## A15 AuTa3, Be dopant on an Au site (Be_Au), 1 out of 8
rMS-RPBEl results
remark: doubtful: it includes the strain energy of another functional's geometry
energy of substitution: 0.39 eV

## AlGa2BAs4 (space group Cm, no. 8), C dopant on an As site (C_As) (site 1 of 4), 1 out of 36
LDA results
remark: doubtful: it includes the strain energy of another functional's geometry
energy of substitution: 1.60 eV

## GaRhY (space group Pnma, no. 62), Zn dopant on a Ga site (Zn_Ga), 1 out of 8
PET-OMAD-S (machine-learned potential) results
energy of substitution: 0.62 eV

## B2 AlRu (space group Pm-3m, no. 221), Mo dopant on a Ru site (Mo_Ru), 1 out of 16
HSE06 results
energy of substitution: 0.78 eV